Calculations on ordered Ba0.25Sr0.75PtNi (space group Pmm2, #25) with LDA (remark: doubtful: it includes the strain energy of another functional's geometry) yield an energy of mixing from SrPtNi and BaPtNi in the Imma structure of 6.513 meV/atom.